Experimentally, Pt (Fm-3m) has a shear modulus of 61 GPa (fcc), a Young's modulus of 166 GPa (fcc), a C11 of 346.7 GPa (single crystal, 300 K) and a C12 of 250 GPa (single crystal). cubic Pt (space group Fm-3m) was studied in PBEsol, where its density of states within about 0.2 eV of the Fermi energy equals 1.798 states/eV per atom, its ⟨vF⟩ equals 4.258 10⁵ m/s, its G_Hill equals 65.34 GPa, its Young's modulus (Voigt–Reuss–Hill average) equals 182.1 GPa, its elastic stiffness constant C11 equals 350.9 GPa and its elastic stiffness constant C12 equals 251.4 GPa.
trigonal GeV4C4Sn (space group P3m1) was studied in PBEsol (remark: doubtful), where its density of states within about 0.2 eV of the Fermi energy equals 0.462 states/eV per atom.
AlB2-type ZrB2 was studied in LDA, where its density of states within about 0.2 eV of the Fermi energy equals 0.096 states/eV per atom.
Within WC, rhombohedral Zr3Mo3Bi2 (space group R32) is found to have a density of states within about 0.2 eV of the Fermi energy of 0.633 states/eV per atom.
Within r²SCAN, zincblende WN is found to have a density of states within about 0.2 eV of the Fermi energy of 0.927 states/eV per atom and a ⟨vF⟩ of 4.684 10⁵ m/s.
Within WC, SnP (space group I4mm) (-3% biaxial strain in the (001) plane) is found to have a density of states within about 0.2 eV of the Fermi energy of 0.229 states/eV per atom, a ⟨vF⟩ of 14.10 10⁵ m/s, an elastic strain energy of 27.99 meV per atom and a ⟨σ∥⟩ (tension positive) of -7.160 GPa.
Experimentally, unstrained Fe0.5Co0.5 (B2, Pm-3m) has an ordered moment of 3 μB (for Fe, ordered alloy, approximate value, polarised neutron diffraction). orthorhombic CoFe (space group Imma) (+0.8% (001) biaxial strain) was studied in PBEsol, where its density of states within about 0.2 eV of the Fermi energy equals 0.716 states/eV per atom, its ⟨vF⟩ equals 3.707 10⁵ m/s, its spin polarization P close to the Fermi level equals -59.16 %, its largest local spin magnetic moment μ_spin equals 2.606 μB, its elastic strain energy equals 1.825 meV per atom and its ⟨σ∥⟩ (tension positive) equals 3.417 GPa.
TaNbC2 (space group R-3m) (-3% biaxial strain in the (0001) plane) was studied in PBEsol, where its density of states within about 0.2 eV of the Fermi energy equals 0.338 states/eV per atom and its ⟨vF⟩ equals 7.636 10⁵ m/s.
orthorhombic ordered W0.5Mo0.5N (space group Imm2) (under uniaxial strain of +1% in the [010] direction, other dimensions fixed) was studied in PBEsol, where its density of states within about 0.2 eV of the Fermi energy equals 0.434 states/eV per atom, its elastic strain energy equals 2.440 meV per atom and its uniaxial normal stress (compression negative) equals 7.981 GPa.
monoclinic TaNb2N3 (space group Cm) (+0.75% strain applied along the [010] axis) was studied in PBE, where its density of states within about 0.2 eV of the Fermi energy equals 0.084 states/eV per atom.
W3Ag (space group P2/m) (+3% biaxial strain in the (010) plane) was studied in PBEsol, where its density of states within about 0.2 eV of the Fermi energy equals 0.701 states/eV per atom.
Within PBE, orthorhombic TiGeSi (space group F222) is found to have a density of states within about 0.2 eV of the Fermi energy of 0.360 states/eV per atom.